orthorhombic PtSi by r²SCAN (remark: not checked against measurements; the lattice has imaginary phonons at 295 K in one or more functionals) -> Si s-orbital share of the PDOS at E_F 14 %, Si p contribution to the projected density of states at the Fermi level 36 %, Si d-orbital share of the PDOS at E_F 1 %, Pt s-orbital share of the PDOS at E_F 3 %, Pt p contribution to the projected density of states at the Fermi level 4 %, Pt d-orbital share of the PDOS at E_F 43 %
atomic S adsorbed on amorphous Al2O3 with 7.2 OH per nm², coverage 0.90 per nm² by rev-vdW-DF2//r2SCAN+rVV10 (remark: not checked against measurements; one small patch, and a learned potential made the glass; the surface is metastable, as it has a lower form; at best metastable, as a reacted form is lower in r2SCAN+rVV10) -> E_ads (negative for stable adsorption) -1.71 eV
one In atom on a free-standing graphene membrane with a N-substituted one-ring nanopore (6 C atoms missing, 6 rim atoms replaced by N) by r2SCAN+rVV10 (remark: not checked against measurements; leaving the opening costs more) -> barrier to cross the sheet from its landing position 0.31 eV
a-InGaZnO4, In atom (with a share of the trapped electrons; neighbours O at 2.13, 2.15 and 2.18 Å; nearest metal Ga at 2.95 Å; 4.61 Å from the defect) at interstitial H (charge -1; as a hydroxyl; nearest metals Ga at 2.2 Å, Ga at 2.5 Å, Ga at 2.7 Å, Zn at 2.8 Å and In at 3.0 Å) by r2SCAN ΔSCF (remark: not checked against measurements; a learned potential made the glass; metals trap two of the electrons, and in HSE06 such forms are almost never as stable as charge +1; includes a lasting rearrangement of the glass; without the cell's charged background, about 0.2 eV higher per unit of positive charge) -> ΔBE(In 3d) relative to the In mean in the defect-free film -0.34 eV
dangling bond of Si3≡Si• type near the Si(001)/Al2O3 interface, 0.9 Å into the Si from interface 1, the upper (001) face of Si against Al2O3, total charge 0, reaction: Si-H → H in one of that atom's back bonds by r²SCAN (remark: one path at one site in one model; only H's modes are counted; the same calculation in HSE06 missed its lab check) -> vibrational zero-point term in the forward activation barrier for ¹H -0.048 eV, change in forward barrier height due to zero-point energy, deuterated -0.034 eV, zero-point shift of the backward barrier, protium -0.051 eV, ΔE_ZPE,rev (D) -0.036 eV, reaction-energy shift from zero-point motion for ¹H 0.002 eV, ZPE(final state) − ZPE(initial state), D isotope 0.002 eV
acetylacetonate-loss step Al(C5H7O2)Cl2* → AlCl2* + C5H7O2* on CoAl(110) (mixed Al/Co termination), acac: acetylacetonate by harmonic transition-state theory on rev-vdW-DF2 (remark: this method missed its lab check on barriers) -> log10 k_fwd (s⁻¹) at 200 °C 4.7, log10 k_fwd (s⁻¹) at 300 °C 6.2, log10 k_fwd (s⁻¹) at 400 °C 7.2, log₁₀(k_−1/s⁻¹), reverse step, per site with θ = 1 for each reacting adsorbate, T = 300 °C 11.1, log10 of the reactive sticking coefficient at 300 °C 0.0
Br-terminated Si(100)-(2×1) (one Br per dimer atom), one impact of a neutral 50 eV Ar atom, incident at 75° from the normal, on a line that passes 1.68 Å from Br 2.1 Å above the top and 0.29 Å from Br 2.1 Å above the top, slab at 0 K by r2SCAN molecular dynamics (remark: not checked against measurements; one trajectory, not a mean) -> exit energy of the reflected Ar 47.32 eV, E_f/E_i of the scattered Ar 94.6 %, polar exit angle θ_f of scattered Ar, measured from the normal 72 deg, deflection angle of the reflected Ar from its incoming direction 33 deg
C atom in an interstitial site of the asymmetric 70° (10 -6 -4 1)/(8 -6 -2 -9) GB in hcp Ru, site at rank 19 of 94 in descending stability according to a machine-learned interatomic potential, solute atoms per area 0.99 nm⁻² by PBEsol + Landauer transport (remark: the same calculation in r2SCAN missed its lab check on pure metals' clean boundaries) -> excess specific resistance relative to the clean boundary 0.078 fΩ m², areal resistance 0.841 fΩ m², mean electron reflection probability for incidence from the (10 -6 -4 1) grain 54.1 %, mean electron reflection probability for incidence from the (8 -6 -2 -9) grain 59.7 %, specific Landauer conductance (per unit area) 0.6769 ×10¹⁵ S/m²
bond scission of adsorbed CH3C that gives CH2C* and H* on tungsten (110) by RPBE//rev-vdW-DF2 -> activation barrier relative to the adsorbed reactant 0.72 eV
Rh (Fm-3m), interstitial F at the 1/2⟨110⟩ edge dislocation, Burgers vector 1/2⟨110⟩, line along ⟨112⟩, glide plane (111), one defect per 9.3 Å of line by GGA-PBEsol (remark: the same calculation in r2SCAN missed its lab check in other metals) -> E_b to the dislocation, positive if attractive 2.37 eV
gas-phase EI fragmentation RhBr3 + e⁻ → [RhBr2]⁺ + Br + 2e⁻ by ωB97M-V//ωB97X-D3(BJ) (remark: not checked against measurements; a ground state's spin is unsure) -> thermochemical reaction threshold ΔE(0 K) 11.25 eV
α-quartz SiO2(0001) with 9.7 geminal silanols per nm², etch step (*O)2SiF(OH) + HF(g) + H2O(g) → (*O)SiF2(OH) + *OH + H2O(g) (HF breaking the Si-O back bond, with H2O as the proton's relay), 1.44 nm² cell by r2SCAN+rVV10 (remark: the saddle covers only a later part of the step) -> ω_imag at the TS, lower bound on its absolute value 90 1/cm
gas-phase dissociative ionization e⁻ + BMe2Cl → BMeCl + CH3⁺ + 2 e⁻ by CCSD(T)//ωB97X-D3(BJ) (remark: not checked against measurements) -> thermochemical reaction threshold ΔE(0 K) 14.25 eV
amorphous In-Ga mixed oxide with a molar In-to-Ga ratio of 3:1, O atom (bonded to 4 In; 3.47 Å from the defect) at an O vacancy (charge +2; the missing O was bonded to 3 In and 1 Ga; nearest metals In at 2.2 Å, Ga at 2.3 Å, In at 2.3 Å, In at 2.8 Å and Ga at 3.1 Å) by r²SCAN (remark: not checked against measurements; a learned potential made the glass; without the cell's charged background, about 0.2 eV higher per unit of positive charge; with the core hole its sign may differ) -> initial-state ΔBE(O 1s) vs. the O mean in the defect-free film -0.21 eV, ΔE_B(O 1s, initial state) with respect to the same site in the defect-free cell 0.16 eV
In-Ga-Zn oxide (amorphous, 4:1:1 metal atomic ratio), O atom (neighbours In at 2.10 Å (which has 6 O), In at 2.11 Å (5 O), Zn at 2.14 Å (4 O), In at 2.18 Å (4 O); 2.7 Å from the defect) at an O vacancy (charge 0; the missing O was bonded to 3 In and 1 Zn; nearest metals Zn at 1.9 Å, In at 2.0 Å, In at 2.1 Å, In at 2.3 Å and In at 3.7 Å), broadened by 1 eV, energy scale aligned to the experimental peak of ZnO by r2SCAN with a full core hole (remark: such values missed their lab check; a learned potential made the glass; it may ionize in a larger cell) -> O K-edge onset energy (σ = 0.25 Mb) 530.68 eV, centre of gravity of the oxygen K-edge X-ray absorption spectrum over 528–548 eV 538.25 eV, oxygen K-edge absorption peak energy (1st of 4 peaks) 533.0 eV, energy of the 2nd of 4 maxima in the oxygen K-edge X-ray absorption spectrum 537.9 eV, photon energy at the 3rd of 4 O K-edge absorption maxima 540.2 eV, X-ray absorption peak energy E_p (O K edge, 4th of 4 peaks) 543.4 eV
bcc Mo(110) / Lu-terminated CrB-type LuSi(010) junction, listed bottom to top, common cell with 9:4 surface unit cells, peak strain 1.5%, successive crystals' close-packed directions rotated 19° by PBEsol + Landauer transport (remark: the same calculation in r2SCAN missed its lab check on sharp joins of pure metals; an idealized interface) -> areal resistance 3.94 fΩ m², mean electron reflection probability for incidence from the lower Mo 86.0 %, mean reflection probability, electrons incident from upper LuSi 47.6 %, specific Landauer conductance (per unit area) 0.1696 ×10¹⁵ S/m²